DFT results

Within PBEsol ΔSCF on r2SCAN+rVV10 geometries, an O atom (in a molecule with no bond to the surface; bonded to P; accepting 2 H bonds from O) of intact adsorbed BuPO3H2 on hydroxylated α-Al2O3(0001), with 15.3 bridging OH per nm² (coverage 0.73 per nm²) (remark: its lab check passed, but had no case like this) is found to have an O 1s binding energy (referenced to the vacuum level of the adsorbate-free surface, calibrated to one measured line) of 535.30 eV and an oxygen 1s core-electron binding energy shift (ΔCEBE) from the same level in the substrate of 0.96 eV. diffusion of the pair of substitutional Nb and a vacancy on Al sites along the Σ5 (310)[001] symmetric tilt grain boundary in L12 Al3Sc was studied in PBEsol (remark: not checked against measurements), where its E_segr vs the same defect in bulk Al₃Sc (<0 = bound) equals -2.47 eV. Bi at an Si lattice site, negative Frank partial (vacancy type), in cubic Si in No. 227 (Burgers vector 1/3⟨111⟩, line along ⟨110⟩, fault plane (111), core structure: 5/7 ring, with every atom fourfold, one defect per 15.4 Å of line) was studied in r2SCAN (remark: this method missed its lab check), where its defect–dislocation interaction energy at defect charge q = +1, with attraction counted as positive equals 0.76 eV. Within r2SCAN, an O atom (bonded to 4 Zn; 2.96 Å from the defect) at an O vacancy with one H 3.5 Å away (charge -1; as H on metal; the missing O was bonded to 1 In and 3 Zn; the metals nearest to the vacant site are In at 1.6 Å, Zn at 1.9 Å, Zn at 2.6 Å, Zn at 2.6 Å and Zn at 3.0 Å) in amorphous In-Zn oxide (In:Zn = 1:5) (remark: not checked against measurements; a learned potential made the glass; metals trap two of the electrons, and in HSE06 such forms are almost never as stable as charge +1; includes a lasting rearrangement of the glass; without the cell's charged background, about 0.2 eV higher per unit of positive charge; with the core hole its sign may differ) is found to have an initial-state O 1s core-level shift (CLS) from the mean O binding energy in the defect-free film of 0.41 eV and an initial-state O 1s core-level shift (CLS) from the same atom's binding energy in the pristine structure of 0.33 eV. An O atom (bonded to 1 In and 2 Ga; 2.59 Å from the defect) at an O vacancy holding two H (charge 0; as two H on metals; the missing O was bonded to 1 In and 2 Ga; nearest metals Ga at 1.8 Å, In at 2.2 Å, Ga at 2.4 Å, Ga at 3.4 Å and Ga at 3.8 Å) in amorphous 2:3:1 indium-gallium-zinc oxide was studied in r2SCAN (remark: not checked against measurements; a learned potential made the glass; with the core hole its sign may differ), where its initial-state O 1s core-level shift (CLS) from the mean O binding energy in the defect-free film equals 0.02 eV and its initial-state O 1s core-level shift (CLS) from the same atom's binding energy in the pristine structure equals -0.12 eV. Diffusion of interstitial iridium in cubic RuSi in No. 221 was studied in r2SCAN (remark: not checked against measurements), where its activation energy for migration in three dimensions equals 0.69 eV, its solution energy at the highest saddle point, relative to bulk Ir equals 8.32 eV, its energy cost of the true interstitial over the most stable form, where it replaces a host atom on its site equals 0.01 eV and its interstitial migration energy Em along a path that never takes a substitutional site equals 0.69 eV. a ligand-transfer intermediate in the gas-phase reaction Hf(CH₃)₂Cl₂ + Al(CH₃)₃ → Hf(CH₃)₃Cl + Al(CH₃)₂Cl (2S+1 = 1, bonds present: old and new, off-path structure) was studied in ωB97X-D3(BJ), where its Al-Cl bond distance (bond that forms during the reaction) equals 2.28 Å and its Al-Cl MBO (bond formed on reaction) equals 0.65. Interstitial Li at the Si core of the Frank partial of vacancy type in SiC in P63mc (4H polytype, Burgers vector 1/4[0001], line along ⟨11-20⟩, fault plane (0001), lowest core structure found, one defect per 12.3 Å of line) was studied in r2SCAN (remark: this method missed its lab check in Si; the clean core has a lower form, which was corrected for), where its defect–dislocation interaction energy at defect charge q = +1, with attraction counted as positive equals 1.43 eV. Within ωB97M(2) with measured sublimation enthalpies and rev-vdW-DF2's formation energy of the solid, the reaction Cu(acac)2(g) + 4 Al(CH3)3(g) → CuAl2(s) + 2 Al(acac)(CH3)2(g) + 8 CH3(g) (acac: acetylacetonate) (remark: the same calculation in ωB97M-V missed its lab check) is found to have a ΔHr at 298 K of 8.38 eV. a single Bi atom adsorbed at the B step edge (triangular microfacet) of Ru(0001) was studied in PBEsol (remark: the same calculation in r2SCAN+rVV10 missed its lab check on barriers), where its Ed on the upper terrace (hop mechanism) equals 0.174 eV, its hopping activation energy along the base of the step equals 0.472 eV, its activation energy for hopping down over the step edge, starting at the upper edge equals 0.677 eV, its saddle-point energy for hopping down the step relative to the terrace-diffusion saddle point equals 0.595 eV, its step-edge exchange barrier for downward transport, referenced to the adatom at the upper edge equals 1.135 eV and its Schwoebel barrier for exchange at the step edge (descent saddle less terrace saddle) equals 1.053 eV. An In atom (bonded to 5 O; 2.85 Å from the defect) at interstitial H (charge -1; as a hydroxyl; nearest metals Zn at 2.5 Å, Zn at 2.6 Å, Zn at 2.7 Å, Zn at 2.7 Å and Zn at 2.8 Å) in amorphous In-Zn oxide (In:Zn = 1:3) was studied in HSE06 on r2SCAN geometries (remark: such values missed their lab check, which had only other elements; a learned potential made the glass; it may ionize in a larger cell; metals trap two of the electrons, and in HSE06 such forms are almost never as stable as charge +1; includes a lasting rearrangement of the glass), where its ¹¹⁵In quadrupolar coupling constant C_Q equals 160 MHz. A vacancy–zinc defect pair (V_Ga–Zn_Ga) in monoclinic InGaZnO₄ in No. 10 (cation-ordered structure, total magnetic moment 3 μB for q = +1 and 2 μB for q = 0, metastable configuration at q = +1) was studied in HSE06 (remark: the same atoms are lower as another defect; such energies were too low in their lab check), where its vertical PL energy, conduction band electron captured by the defect at q = +1 equals 1.60 eV and its vertical photoionisation energy for hole release from charge state +1 equals 1.42 eV.